crystal, symmetry, method, result
monoclinic CoSn₃(PO₄)₄, Pm, r2SCAN+U, mean Bader atomic volume of cobalt 10.4 Å³; mean Bader atomic volume of tin 12.9 Å³; mean Bader atomic volume of phosphorus 2.8 Å³; mean Bader atomic volume of oxygen 15.3 Å³
orthorhombic Ba₂Ag₅Al₃, Ibam, r²SCAN, mean Bader atomic volume of barium 26.7 Å³; mean Bader atomic volume of silver 27.1 Å³; mean Bader atomic volume of aluminum 16.5 Å³
orthorhombic YAgSn₃, Pbcm, r²SCAN, mean Bader atomic volume of yttrium 16.8 Å³; mean Bader atomic volume of silver 20.8 Å³; mean Bader atomic volume of tin 28.4 Å³
Y4PtTe3, Cmmm, r2SCAN+rVV10, mean Bader atomic volume of yttrium 16.5 Å³; mean Bader atomic volume of platinum 37.7 Å³; mean Bader atomic volume of tellurium 40.8 Å³
orthorhombic V₁₂FePt₃, Pmmm, r²SCAN, mean Bader atomic volume of vanadium 11.0 Å³; mean Bader atomic volume of iron 16.5 Å³; mean Bader atomic volume of platinum 22.3 Å³
tetragonal Ca₃HfPd₄, P4/mmm, r²SCAN, mean Bader atomic volume of calcium 13.7 Å³; mean Bader atomic volume of hafnium 14.2 Å³; mean Bader atomic volume of palladium 27.8 Å³
cubic Ti₂MoPt, Fm-3m, r²SCAN, mean Bader atomic volume of titanium 9.5 Å³; mean Bader atomic volume of molybdenum 18.8 Å³; mean Bader atomic volume of platinum 23.5 Å³
BaCm(CO3)2F, R-3m, r²SCAN, mean Bader atomic volume of barium 23.5 Å³; average QTAIM atomic volume of Cm 16.0 Å³; mean Bader atomic volume of carbon 3.0 Å³; mean Bader atomic volume of oxygen 13.1 Å³; mean Bader atomic volume of fluorine 14.8 Å³